First-principles data

Se on Si's site next to Te on Si's site in diamond cubic Si (space group Fd-3m) (charge 0, atom: Se with 3 Si at 2.43 Å, part of the defect) was studied in r²SCAN ΔSCF (remark: such values missed their lab check, which had only other elements; one k-point can split like atoms by about 0.3 eV; less sure, as charge may have moved towards the hole), where its Se 3d XPS chemical shift vs. Se on the Si site (q = 0) equals -0.89 eV and its final-state screening term in ΔEB(Se 3d) relative to Se_Si(q = 0) equals 0.04 eV. A substitutional Li impurity at the Zn site adjacent to a Zn vacancy (Li_Zn–V_Zn) in zinc-blende ZnSe (charge -1, atom: Se with 1 Se at 2.43 Å and 2 Zn at 2.49 Å, 1.9 Å from the defect) was studied in PBEsol ΔSCF on r²SCAN geometries (remark: such values missed their lab check, which had only other elements; less sure, as charge may have moved towards the hole), where its Se 3d binding energy shift with respect to the pristine bulk equals 0.10 eV. A substitutional Nb impurity at the W site adjacent to a Se vacancy (Nb_W–V_Se) in 2H-tungsten diselenide (space group No. 194) (2H polytype, at the measured lattice, charge -1, atom: Se with 2 W at 2.50 Å and 1 Nb at 2.54 Å, 2.5 Å from the defect) was studied in HSE06 ΔSCF on r²SCAN geometries (remark: such values missed their lab check, which had only other elements), where its Se 3d binding energy shift with respect to the pristine bulk equals -0.73 eV. Within HSE06 ΔSCF on r²SCAN geometries, a substitutional Se impurity at the P site adjacent to H at an interstitial site (Se_P–H_i) in cubic indium phosphide (space group No. 216) (charge 0, atom: Se with 4 In at 2.68 to 3.13 Å, part of the defect) (remark: such values missed their lab check, which had only other elements; one k-point can split like atoms by about 0.3 eV) is found to have a Se 3d XPS chemical shift vs. Se on the P site (q = +1) of -0.53 eV.